First-principles data

Formula; Space group; Case; Method; Remark; Result
dried non-crystalline SiO2 with strained, surface-exposed Si and free OH at an areal density of 1.4 nm⁻²; -; N atom (bonded to 2 C and Si, and to Si of the surface) of intact adsorbed SiMe2(NMe2)2, adsorption density 0.69 nm⁻²; PBEsol ΔSCF on r2SCAN+rVV10 geometries; "its lab check passed, but had no case like this; one small patch, and a learned potential made the glass; the surface is metastable, as it has a lower form"; BE(N 1s) relative to E_vac of the surface prior to adsorption (single-line experimental calibration) 406.13 eV
H_i in a-In-Ga-Zn-O (In:Ga:Zn = 1:2:1); -; structure 3, 171 atoms per cell; DD-PBE0; "a learned potential made the glass; not checked against measurements"; "(+1/-1) CTL below the CBM (minimum-energy site for each charge, hydridic H only at -1) -0.29 eV; CTL (+1/-1) depth from the CBM, most stable site at each charge -0.18 eV"
4H-SiC; P63mc; Re on Si's site, on the hexagonal site of Si, net spin 1 μB at charge 0 and 0 μB at charge -1; r2SCAN; such energies were too low in their lab check; "vertical photoluminescence energy for electron capture at charge 0 0.18 eV; vertical electron photoionization energy of the defect in charge state -1 0.60 eV; vertical luminescence energy for valence-band hole capture, initial defect charge -1 2.00 eV; vertical optical transition energy for hole ionization at q = 0 2.43 eV"
low-density amorphous InGaZnO4 (5.53 g/cm³); -; "Ga atom (neighbours O at 1.83, 1.92 and 1.92 Å; H at 1.53 Å; nearest metal Ga at 2.73 Å; 1.53 Å from the defect) at interstitial H (charge -1; as H on metal; nearest metals Ga at 1.5 Å, Ga at 2.5 Å, Zn at 2.8 Å, Ga at 3.3 Å and Ga at 3.4 Å)"; HSE06 on r2SCAN geometries; "such values missed their lab check; a learned potential made the glass; usually not the lowest form at this charge; includes a lasting rearrangement of the glass"; "⁷¹Ga NMR quadrupolar coupling parameter C_Q 30.1 MHz; electric-field-gradient (EFG) asymmetry η 0.85"
the aqueous cleavage of the Si-Si bond of Si(SiH3)2(OH)-SiH3 (a cluster model of silicon) by water; -; no further explicit waters, etchant at 1 mol/L, direct path with no adduct; ωB97M-V/C-PCM//B3LYP-D4; "this method missed its lab check; a structure keeps a stray imaginary mode"; ΔGRC relative to isolated reactants (T = 25 °C) 7.2 kJ mol⁻¹
am-HfO2 with a surface OH concentration of 6.7 per nm²; -; C atom (bonded to 3 H and Al, and to Hf of the surface) of intact adsorbed AlMe3, adsorption density 0.84 nm⁻²; HSE06 ΔSCF on r2SCAN+rVV10 geometries; "its lab check passed, but had no case like this; one small patch, and a learned potential made the glass; a bond of the surface opens"; BE(C 1s) relative to E_vac of the surface prior to adsorption (single-line experimental calibration) 288.43 eV
cyclo[CH2CH2CH2CH2CH]_ads → cyclo[CH2CH2CH2CHCH]_ads + H_ads at the Al/Co-terminated CoAl(110) surface; -; -; optB88-vdW//rev-vdW-DF2; not checked against measurements; reaction energy relative to isolated adsorbed species, without coadsorbate interactions -0.84 eV
thermal ALD of Mo on Mo(321) from Mo((CH3)3CN)2(N(CH3)2)2, then O2, then H2; -; doses: 10 Pa for 2 s then 100 Pa for 10 s then 100 Pa for 10 s, with 5 s purges; a mean-field microkinetic model on r2SCAN+rVV10//rev-vdW-DF2 (worse than guessing on published processes); "this model missed its lab check; every site acts as a step edge in the model; the model has no sink for the precursor's carbon, so any that stays limits growth; saturation is unsure, as dense layers rebuild the surface"; lower limit of the ALD temperature window (scanned from 50 to 400 °C) 400 °C
atomic Mo adsorbed on Mo/N-terminated β-Mo2N(001); -; -; rev-vdW-DF2; -; d_min(Mo_ads-Mo_surf) 2.54 Å
gallium arsenide; F-43m, no. 216; substitutional S on the As site at the As core of the undissociated 60° dislocation, Burgers vector 1/2⟨110⟩, line along ⟨110⟩, glide plane (111), core structure: glide set, with a 5/7 ring and a single period, one defect per 16.0 Å of line; dielectric-dependent r2SCAN hybrid on r2SCAN geometries; "the same calculation in r2SCAN missed its lab check in Si; includes the potential of a charged line, which depends on the cell"; binding energy to the dislocation in charge state +1 (positive = attractive) 0.60 eV
β-silicon nitride; -; nitrogen vacancy neighboring germanium substituting for silicon, N site type: 3 × Si at mean 1.74 Å, spin polarization 1 μB at q = -2 and 0 μB at q = -3, metastable minimum used for q = -2; DD-r2SCAN; "it has rearranged away from the named sites; such values missed their lab check"; FWHM at 0 K of the luminescence from electron capture by a centre of charge -2 0.56 eV
freestanding ZrO2 membrane with (110) faces and 8 cation layers, derived from the monoclinic P21/c polymorph; -; H2O coverage of 3 per 39 Å² on each side; PBEsol on r2SCAN+rVV10 geometries; not checked against measurements; total energy referenced to the bulk monoclinic (P21/c) crystal and isolated H2O molecules at T = 0 K -104.0 meV per cation
gaseous SiHF; -; name: fluorosilylene; binary-encounter-Bethe (BEB) theory on Hartree-Fock orbitals with an ωB97M-V threshold; not checked against measurements; incident electron energy at maximum ionization cross section 72 eV
neutral Ca atom interacting with a second neutral Ca atom in vacuum; -; different orbitals for different spins, lowest state found; scalar-relativistic PBE0; unlike r2SCAN's; "twice the total spin projection (2S_z) at 0.25 Å 0.00; twice the total spin projection (2S_z) at 0.35 Å 0.00; twice the total spin projection (2S_z) at 2.6 Å 0.00"
gas-phase reaction RuCp2 → RuCp + Cp; -; -; a collision-limit estimate on PBE0-D3(BJ) with Lindemann falloff; not checked against measurements; log10 of the upper limit to the rate constant in s⁻¹ at 300 °C in 100 Pa of N2 -30.2
breakup of the free negative ion AlCl2(NCO)⁻ into AlCl(NCO)⁻ and Cl fragments; -; -; ωB97M-V//ωB97X-D3(BJ); not checked against measurements; fragmentation energy at 0 K 3.92 eV
dissociation of HfF(NH2) into Hf(NH2) and F in the gas phase; -; -; r2SCAN-D4//ωB97X-D3(BJ); "not checked against measurements; the spin-orbit correction may lower a closed shell slightly too much"; bond dissociation energy (BDE) at 0 K 6.93 eV
gas-phase reaction MoCl4(PMe3)2 + SiH4 → MoHCl3(PMe3)2 + SiH3Cl; -; -; PBE0-D3(BJ); "not checked against measurements; oxidative addition wasn't searched"; "ΔH‡ (298 K), one step, relative to separated reactants 129.0 kJ mol⁻¹; activation entropy ΔS‡ at 298 K and 1 bar, elementary step, referenced to the isolated reactants -178 J/(mol K)"
ZrO2:Y (Pca2₁, Y on 6.25% of cation sites, 1.56% of O sites vacant for charge balance), dopants filling adjacent (010) cation planes in turn; -; cell and ions relaxed to zero stress, Zr30Y2O63 cell, single-domain state, 1 along the long axis, 3 along P measured from the fluorite phase; PBEsol; not checked against measurements; "elastic stiffness coefficient c44 (Voigt notation) 76 GPa; elastic stiffness coefficient c55 (Voigt notation) 72 GPa; elastic stiffness coefficient c66 (Voigt notation) 107 GPa"
gas-phase dissociative electron attachment e⁻ + GeMe3(SiMe3) → GeMe2(SiMe3) + CH3⁻; -; -; ωB97M-V//ωB97X-D3(BJ); not checked against measurements; minimum energy thermochemically required for the reaction at 0 K 3.22 eV
a free-standing (01-12) film of 8 cation layers cut from α (corundum, R-3c) Ga2O3; -; indexed on a 5.0 × 5.0 × 13.4 Å cell, with 1 HF taken up on each face per 27 Å² cell; r2SCAN+rVV10; not checked against measurements; "surface excess stress parallel to the cell edge of length 4.99 Å (positive values indicate tension) 1.61 N/m; diagonal component of the surface stress tensor perpendicular to the 4.99 Å lattice vector (tension taken as positive) 1.30 N/m; absolute value of the shear surface stress τxy with x parallel to the 4.99 Å lattice vector 0.74 N/m"
a-Al2Lu; -; prepared by the melt-quenching technique; LDA on PBEsol geometries; a learned potential made the glass; "Fermi-level density of states 0.55 states/(eV atom); energy above the Fd-3m crystal 0.229 eV/atom"
180° (100) wall between ferroelectric domains of Pca21 orthorhombic Hf0.5Zr0.5O2; -; with the tetragonal pattern kept and the polar layers in register, cations ordered in planes that alternate along a; r2SCAN; not checked against measurements; "domain wall energy 220.4 mJ/m²; rigid-wall hopping barrier for one step, O staying in its cation tetrahedron 105.4 mJ/m²; polarization discontinuity across the wall, O retained in its cation tetrahedron 103.9 μC cm⁻²"
F-Si(100) surface (2×1, 1 F on each dimer atom); -; "etch step (*Si)2SiF2 + H2O(g) → (*Si)SiF2(OH) + *SiH (H2O breaking the Si-Si back bond; once the site has reacted with 1 F2), simulation cell of 1.18 nm²"; HSE06-D3(BJ)//r2SCAN+rVV10; not checked against measurements; "ΔE_ads prior to reaction (< 0 when bound) -0.45 eV; ΔE_rxn from isolated reactants to product -0.88 eV; E(product) − E(separated reactants) at the best site found -0.91 eV"
[Fe(C10H12N2O8)(H2O)]⁻ in aqueous solution; -; "pentagonal bipyramidal, sextet, ligand bound by 2 amine N and 4 carboxyl O; ligand, in any protonation state: ethylenediaminetetraacetate"; B3LYP-D4/C-PCM with no outer waters; a ligand is largely a radical, so the oxidation state is only formal; highest ν_harm 3840 cm-1
4-layer stack of InSe in AbbA BccB CbbC BaaB stacking; -; stacking sequence read from the bottom up, capital letters denote anions; rev-vdW-DF2 with spin-orbit coupling; not checked against measurements; "mean on-site electrostatic potential of layer 2 with respect to that of layer 1 (layers labeled from the bottom) 9.7 mV; mean on-site electrostatic potential of layer 3 with respect to that of layer 2 (layers labeled from the bottom) 3.4 mV; mean on-site electrostatic potential of layer 4 with respect to that of layer 3 (layers labeled from the bottom) -27.8 mV"
Cu2O(100) with 5.6 bridging OH per nm² (a model of copper's native oxide) versus amorphous SiO2 with 4.1 OH per nm²; -; "initial uptake of HfCl4 after the inhibitor trimethoxy(propyl)silane (100 Pa; a full layer wherever it stays), precursor at 10 Pa"; transition-state theory on HSE06-D3(BJ)//r2SCAN+rVV10 (no better than guessing on published processes); "r2SCAN+rVV10 missed its lab check on sticking probabilities; first steps on ideal surfaces, not a film's selectivity; one patch of a glass that a learned potential made; the slab has a lower form; this approach missed its lab check on selectivity"; "log10(rate on oxidised Cu / rate on SiO2) at 150 °C 0.0; log10(rate on oxidised Cu / rate on SiO2) at 250 °C 0.0; log10(rate on oxidised Cu / rate on SiO2) at 350 °C 0.0"
freestanding (101)-oriented tetragonal ZrO2 (P42/nmc) thin film with a thickness of 6 cation layers; -; indices referred to a 3.6 × 3.6 × 5.2 Å cell, clean surfaces, 2 La substituting for Zr and 1 O vacancy per 45 Å² surface cell, dopants in the top cation layer; LDA on r2SCAN+rVV10 geometries; "the same calculation in r2SCAN+rVV10 missed its lab check; the doped film is only metastable with the dopants in the middle"; segregation energy relative to the film center (negative if favorable) -1.001 eV per La
ruthenium self-diffusion along the symmetric [1-100] tilt grain boundary on the (11-21) plane in hcp Ru; -; -; RPBE; the same calculation in r2SCAN missed its lab check; "activation energy for diffusion along [1-100] (including any defect formation energy) 2.88 eV; activation energy for diffusion along [11-2-6] (including any defect formation energy) 2.99 eV; minimum activation energy over directions, referenced to bulk diffusion -2.02 eV"
gaseous Al(allyl)Cl2; -; -; PBE0-D3(BJ); -; "shortest Al–C bond distance between the central atom and a ligand 1.943 Å; upper end of the range of central Al to ligand C distances 2.737 Å; coordination bond length Al-Cl, central atom to ligand 2.093 Å; IAO atomic charge at the Al centre 1.06 e; QTAIM charge on the central Al 2.37 e"
Ru-substituted Σ5 (310)[001] STGB (Al site) of CsCl-type NiAl; -; 1.29 solute atoms/nm²; LAK + Landauer transport; "the same calculation in r2SCAN missed its lab check on pure metals' clean boundaries; may not be converged"; "change in specific resistance relative to the clean grain boundary 0.188 fΩ m²; resistance-area product 0.783 fΩ m²; electron reflection coefficient R (mean) 43.9 %; area-normalized Landauer conductance 0.5602 ×10¹⁵ S/m²"
4-atom Ir nucleus on a W(110) substrate; -; lowest in energy among the heaped or upright isomers; r2SCAN+rVV10; -; "minimum intra-cluster Ir-Ir bond length 2.50 Å; shortest distance to a surface W atom 2.43 Å; net atomic charge summed over the cluster, Bader method -2.30 e; sum of the Hirshfeld spin moments of the cluster atoms 0.0 Bohr magnetons; cluster–substrate binding energy excluding the relaxation of the detached cluster (positive = bound) 17.21 eV"